| Formula | Space group | System | Theory | Average outward movement of the atoms coordinating the defect site [Å] | Maximum change in position of a host atom [Å] |
|---|---|---|---|---|---|
| hafnium zirconium titanium silicide HfZrTi2Si8 | Pmm2 | neutral Zr-on-Hf antisite, supercell of 48 atoms | r2SCAN | 0.011 | 0.014 |
| Zr2TiPtSi4 | Pm | neutral Pt vacancy, 32-atom cell | r2SCAN | -0.168 | 1.735 |
| lithium bismuth oxide Li3BiO4 | P2/c | neutral O-site vacancy (5-fold site), supercell of 32 atoms | r2SCAN | 0.109 | 0.325 |
| Mg-Ag-Cu compound Mg5Ag4Cu | P4/mmm | neutral Ag-site vacancy (8-fold site), supercell of 40 atoms | r2SCAN | -0.073 | 0.086 |
| Ca6TiO8 | Fm-3m | neutral O vacancy (6-fold site), 30-atom cell | r2SCAN | 0.029 | 0.035 |
| YAgHfS4 | Imma | neutral Ag-on-Y antisite, 28-atom cell | r2SCAN | -0.076 | 0.193 |
| Sc-Ni-Al compound Sc3NiAl5 | P31m | neutral Sc-on-Al antisite (6-fold site), supercell of 27 atoms | r2SCAN | 0.059 | 0.074 |
| Ca2Ir2GeSi | P4mm | neutral Si vacancy, 24-atom cell | r2SCAN | -0.020 | 0.121 |
| Ag-Zn-Sn compound Ag6Zn6Sn | C2/m | neutral Ag-site vacancy (site 3 of 3), supercell of 26 atoms | r2SCAN | -0.082 | 0.838 |
| lead cadmium sulfide PbCd7S8 | Amm2 | neutral Cd-site vacancy (site 2 of 4), supercell of 32 atoms | r2SCAN | -0.076 | 0.203 |
| U2N2Te | P-3m1 | neutral U-site vacancy, supercell of 30 atoms | PBEsol | 0.291 | 0.319 |
| TiMo3Se4Te4 | P3m1 | neutral Te-on-Se antisite (site 4 of 4), supercell of 36 atoms | r²SCAN+rVV10 | 0.092 | 0.106 |
| Hf2Ta3NbC6 | P-1 | neutral Ta-on-Hf antisite, 24-atom cell | r2SCAN | -0.032 | 0.035 |
| ordered Ga0.875Al0.125P | R3m | neutral Ga-site vacancy (site 4 of 7), supercell of 48 atoms | r2SCAN | -0.131 | 0.141 |
| Ta2Mo | P-3m1 | neutral Mo vacancy, 36-atom cell | r2SCAN | -0.047 | 0.069 |
| In2Ga2PSb3 | Amm2 | neutral Sb-on-P antisite, 32-atom cell | r2SCAN | 0.199 | 0.212 |